Calculated properties

According to hybrid DFT (HSE06), Co8LiZn3Ge4 (space group I4/mmm) (remark: doubtful: it includes the strain energy of another functional's geometry) has a formation energy referenced to the P4/mmm phases of Co2ZnGe and Co2LiGe of -39.38 meV per atom.